monoclinic CdC4N2H4Cl2 (space group C2/m) / r2SCAN+rVV10 / Cd 4d orbital occupancy per atom: 10 / DOS-weighted average of E − E_VBM over occupied Cd 4d states: -6.38 eV / C 2p orbital occupancy per atom: 2.8 / DOS-weighted average of E − E_VBM over occupied C 2p states: -5.35 eV / N 2p orbital occupancy per atom: 3.6 / DOS-weighted average of E − E_VBM over occupied N 2p states: -4.57 eV
Ni3Rh3Ir2 (space group C2/m) / r²SCAN / N_3d(EF) of Ni in states/(eV·Ni atom): 1.15 / N_4d(EF) of Rh in states/(eV·Rh atom): 1.10 / N_5d(EF) of Ir in states/(eV·Ir atom): 1.23
tetragonal NbNiPt5 (space group P4/mmm) / r²SCAN / bare Drude plasma energy: 4.49 eV / lowest principal unscreened plasma frequency: 4.41 eV / lowest volume plasmon energy Ep: 23.53 eV / absorptance averaged over the solar spectrum in the opaque limit: 41 % / visible light transmission (VLT) through a 10 nm film: 12 % / spectral width of the hyperbolic regime: 0.00 eV
cubic YScCuAl (space group F-43m) / r²SCAN / intraband plasma frequency: 3.38 eV / Fermi velocity vF (rms): 3.76 ×10⁵ m/s / bulk resistivity × electron mean free path: 17.0 ×10⁻¹⁶ Ω m²
monoclinic Ac2MnSbS6 (space group P2_1/c) / r²SCAN / mean atomic volume: 24 Å³ per atom
monoclinic SrAlVO5 (space group C2/c) / r²SCAN / hole mass 8° off the a-axis: 11 mₑ / effective mass of holes at 8° to the ab-plane normal: 13 mₑ / mh* along b: 20 mₑ
C10H16Cu2I2NP (space group P-1) / r2SCAN+rVV10 / mean atomic volume: 11 Å³ per atom
Y2IrGeSi (space group C2/m) / r²SCAN / Ge 4p orbital occupancy per atom: 3.0 / mean energy of the filled germanium 4p states measured from the Fermi level: -2.73 eV / Si 3p orbital occupancy per atom: 2.8 / mean energy of the filled silicon 3p states measured from the Fermi level: -3.90 eV
orthorhombic manganese monophosphide (space group Pnma) / r²SCAN / CIELAB lightness: 75 / CIELAB red-green coordinate a*: 0.00 / b* coordinate in CIELAB colour space: 4 / chroma (C*ab): 4
monoclinic Gd2Mo3O12 (gadolinium molybdate) (space group C2/c) / r²SCAN / density of states effective mass for electrons: 2.5 mₑ / effective density of states at the conduction band edge at 300 K: 9.9e+19 cm⁻³ / energy separation to the next conduction band of the same spin: 0.00 eV / separation between Ec↑ and Ec↓: 0.05 eV / effective mass of holes: 9.8 mₑ / valence band DOS mass: 13 mₑ
triclinic Pd16SbP5 (space group P-1) / r²SCAN / mean atomic volume: 15 Å³ per atom
Mg2Rh2Zn (space group P4/mbm) / r²SCAN (remark: metallic, and in good metals electrons carry most of the heat) / bulk/shear modulus ratio: 2.50 / longitudinal wave velocity: 5.03 km s⁻¹ / transverse sound velocity: 2.57 km s⁻¹ / vm: 2.88 km s⁻¹ / Debye temperature θD: 340 K / minimum lattice contribution to the thermal conductivity: 0.89 W/m·K
Ca2Ir3Al9 (space group Cmcm) / r²SCAN / intraband plasma frequency: 3.35 eV / Fermi velocity vF (rms): 4.76 ×10⁵ m/s / bulk resistivity × electron mean free path: 22.3 ×10⁻¹⁶ Ω m² / lowest free-carrier plasma energy: 2.44 eV / ħω_p (max): 3.74 eV / ρλ product along the best axis: 18.7 ×10⁻¹⁶ Ω m²
orthorhombic SrCu5P2 (space group Immm) / r²SCAN / wavelength of the reflectance dip: 630 nm / reflectivity at the bottom of the spectral dip: 25 %
(NH4)2Ge7O15 (space group C2/c) / r²SCAN / hole effective mass along a direction 4° from [101]: 3.4 mₑ / hole effective mass along a direction 13° from [10−1]: 24 mₑ / mh* along b: 49 mₑ
trigonal FrMo(SO4)2 (space group P-3) / r2SCAN+U / average Bader charge of Fr: 0.95 e / average Bader charge of Mo: 2.15 e / average Bader charge of S: 4.10 e / average Bader charge of O: -1.41 e
Fe5Ni6Zn (space group Immm) / r²SCAN / intraband plasma frequency: 5.70 eV / Fermi velocity vF (rms): 4.77 ×10⁵ m/s / bulk resistivity × electron mean free path: 10.9 ×10⁻¹⁶ Ω m² / lowest free-carrier plasma energy: 5.56 eV / ħω_p (max): 5.89 eV / ρλ product along the best axis: 9.30 ×10⁻¹⁶ Ω m²
trigonal KNaNpBr6 (space group P-31c) / r2SCAN+rVV10 / energy above hull (E_hull): 13 meV per atom / E_coh: 3.53 eV/atom / calculated density: 4.06 g cm⁻³ / heat of formation with spin-orbit effects included: -1.759 eV/atom
monoclinic AuZn5Ga2 (space group Cm) / r²SCAN / intraband plasma frequency: 6.93 eV / Fermi velocity vF (rms): 10.6 ×10⁵ m/s / bulk resistivity × electron mean free path: 11.6 ×10⁻¹⁶ Ω m² / lowest free-carrier plasma energy: 5.73 eV / ħω_p (max): 8.35 eV / ρλ product along the best axis: 8.53 ×10⁻¹⁶ Ω m²
orthorhombic AgBiSeF2 (space group Cmcm) / r²SCAN / conduction-band effective mass: 0.49 mₑ
monoclinic Pd3Pt4Zn2 (space group C2/m) / r²SCAN / Vzz(Zn): -4.57 ×10²¹ V/m² / ηQ(Zn): 0.41 / magnitude of CQ(Zn): 13.5 MHz / Zn NQR frequency ν_NQR (highest line): 3.92 MHz
Nb3Te5 (space group P1) / r2SCAN+rVV10 / magnetization: 0.015 T / spin polarization at EF: 24 %
monoclinic Ca2MgTcO6 (space group P2_1/c) / r²SCAN / Vzz(Ca): -2.11 ×10²¹ V/m² / ηQ(Ca): 0.04 / magnitude of CQ(Ca): 2.09 MHz / Ca NQR frequency ν_NQR (highest line): 0.447 MHz / Vzz(Mg): 0.83 ×10²¹ V/m² / ηQ(Mg): 0.28
tetragonal Zr2OsPtSb2 (space group I-42d) / HSE / theoretical electronic band gap: 1.8 eV
TcBr3Cl (space group Cc) / r2SCAN+rVV10 shifted to the HSE06 gap / index of refraction at 589 nm along a principal axis tilted 48° from a: 2.55 / n(589 nm) at 6° from the b axis: 2.59 / refractive index n for 589 nm light polarised at 15° to the c axis: 2.67
tetragonal MgTa4Pt5 (space group P4/mmm) / r²SCAN / spectral width of the hyperbolic regime: 0.00 eV / mean imaginary part of the interband dielectric function from 800 to 2500 nm: 40
tetragonal CsRb2MnO4 (space group I-42m) / HSE / theoretical direct band gap: 3.86 eV
orthorhombic Li3AuSe2 (space group Ibam) / r²SCAN / Au 5d orbital occupancy per atom: 9.6 / DOS-weighted average of E − E_VBM over occupied Au 5d states: -3.10 eV / Se 4p orbital occupancy per atom: 5.2 / DOS-weighted average of E − E_VBM over occupied Se 4p states: -1.99 eV
Sr2MgMoO6 (space group I4/m) / r²SCAN / mean atoms-in-molecules (AIM) basin volume for Sr: 15.8 Å^3 / mean atoms-in-molecules (AIM) basin volume for Mg: 4.4 Å^3 / mean atoms-in-molecules (AIM) basin volume for Mo: 8.2 Å^3 / mean atoms-in-molecules (AIM) basin volume for O: 13.1 Å^3
U2SbN2 (space group I4/mmm) / r²SCAN / U 6d orbital occupancy per atom: 2.0 / mean energy of the filled uranium 6d states measured from the Fermi level: -4.05 eV / U 5f orbital occupancy per atom: 2.8 / mean energy of the filled uranium 5f states measured from the Fermi level: -1.35 eV / Sb 5s orbital occupancy per atom: 1.5 / mean energy of the filled antimony 5s states measured from the Fermi level: -9.12 eV
cubic Cu6NiGeS8 (space group F-43m) / r²SCAN / Cu 3d orbital occupancy per atom: 9.6 / mean energy of the filled copper 3d states measured from the Fermi level: -2.49 eV / Ni 3d orbital occupancy per atom: 8.5 / mean energy of the filled nickel 3d states measured from the Fermi level: -2.49 eV / Ge 4s orbital occupancy per atom: 1.2 / mean energy of the filled germanium 4s states measured from the Fermi level: -10.67 eV
tetragonal Ni4Rh3 (space group I4/mmm) / r²SCAN / mean atoms-in-molecules (AIM) basin volume for Ni: 10.8 Å^3 / mean atoms-in-molecules (AIM) basin volume for Rh: 14.0 Å^3